HSE06 on r2SCAN geometries gives an O atom (bonded to 1 In, 1 Ga and 2 Zn; 3.30 Å from the defect) at interstitial H (charge -1; as H on metal; nearest metals Ga at 1.7 Å, Zn at 1.8 Å, Zn at 2.6 Å, In at 3.0 Å and Ga at 3.1 Å) in amorphous InGaZnO4 (cooled at 270 K/ps) (remark: such values missed their lab check; a learned potential made the glass; usually not the lowest form at this charge) a nuclear quadrupole coupling constant C_Q of ¹⁷O of -1.99 MHz.